Formula & Case & Theory & Remark & (+1/0) charge transition level above the VBM of monoclinic HfO$_2$ [eV] & (-1/-2) charge transition level above the VBM of monoclinic HfO$_2$ [eV] \\
\hline
Si on Hf's site near the interface of monoclinic HfO2(001) on amorphous SiO2 & interface 1 + 1.3 Å into m-HfO$_2$, 7 oxygen neighbours & r²SCAN & one site in one model; a metastable level in HSE06; the same calculation in HSE06 missed its lab check & 0.38 & 4.08 \\